Simulation summary

According to PBEsol, silicon-site aluminum in Sr2AgGeSi2 in Fmmm (1 in 8) has a density of states within about 0.4 eV of the Fermi level of 0.297 states/eV per atom.